Computed values

## tantalum telluride Ta₃Te₄ (P6₃/m)
HSE06 results
min. optical phonon freq. at Γ (imag. as negative): 49.60 1/cm

## Ba4SiGe3O12 (P1)
PBEsol results
longitudinal sound velocity v_l (polycrystalline): 4.289 km s⁻¹
polycrystalline transverse sound velocity: 2.307 km s⁻¹
θ_D from elastic constants: 301.2 K